DFT results

Mo(cyclo[CCHCHCHCHCH])* on Mo(111) | rev-vdW-DF2 | shortest bond from adsorbate Mo to surface Mo 2.51 Å | shortest bond from adsorbate C to surface Mo 2.16 Å | longest C-C bond length within the adsorbate 1.46 Å | longest Mo-C bond length within the adsorbate 2.50 Å
Mo((CH3)3CN)(N(CH3)2) adsorbed on Mo/N-terminated β-Mo2N(001) | rev-vdW-DF2 (remark: the program warned about an electronic state) | shortest bond from adsorbate Mo to surface Mo 2.64 Å | shortest bond from adsorbate N to surface Mo 2.06 Å | C-C bond length within the adsorbate 1.54 Å | longest Mo-N bond length within the adsorbate 2.13 Å | longest C-N bond length within the adsorbate 1.48 Å